Computed values

With HSE06, we obtain for AgPb3SbTe5 [No. 160] a calculated E_gap of 0.64 eV.